trigonal Sn7AuHf10 (space group P-31m) by r²SCAN -> volume 21.3 Å³/atom